At the r²SCAN level, Th3PaO8 in I4/mmm shows a D_calc of 10.09 g/cm^3, a signed distance to the hull of all other phases (positive above) of 10 meV atom⁻¹ and an atomisation energy per atom of 8.00 eV per atom.